When a Br atom (in BrSi; bonded to Si) of reacted SiBr4 (split into BrSi (on Ru), 2 × Br (on Al and Ru) and Br (on Ru)) on clean RuAl(110) surface (adsorption density 1.00 nm⁻²) is calculated with r2SCAN ΔSCF on r2SCAN+rVV10 geometries (remark: its lab check passed, but had no case like this; other products may be lower), the Br 3d5/2 BE (vs. E_F, one-point calibration to experiment) is 69.31 eV.
We ran r2SCAN ΔSCF on r2SCAN+rVV10 geometries on a Br atom (bonded to B; accepting 2 H bonds from O; one of 3 alike) of intact adsorbed BBr3 on hydroxylated α-Al2O3(0001) surface with 15.3 bridging OH groups per nm² (adsorption density 0.73 nm⁻²) (remark: its lab check passed, but had no case like this; a bond of the surface opens) and found that its BE(Br 3d5/2) relative to E_vac of the surface prior to adsorption (single-line experimental calibration) is 73.54 eV.
We ran HSE06 ΔSCF on r2SCAN+rVV10 geometries on a Br atom (bonded to Hf of the surface; accepting 2 H bonds from O) of reacted HBr (split into Br (on Hf) and H (on O)) on hydroxylated (-111) face of monoclinic-phase HfO2 bearing 2.3 terminal and 2.3 bridging OH groups per square nanometer (adsorption density 0.76 nm⁻²) (remark: its lab check passed, but had no case like this; other products may be lower) and found that its BE(Br 3d5/2) relative to E_vac of the surface prior to adsorption (single-line experimental calibration) is 73.75 eV.
When a Br atom (in Br2Si; bonded to Si) of reacted SiBr4 (split into Br2Si (on O and Ru) and 2 × Br (on Ru)) on Ru(0001)-(2×2) with 0.25 ML of O in hcp sites (adsorption density 0.99 nm⁻²) is calculated with PBEsol ΔSCF on r2SCAN+rVV10 geometries (remark: its lab check passed, but had no case like this; other products may be lower), the Br 3d5/2 BE (vs. E_F, one-point calibration to experiment) is 68.83 eV.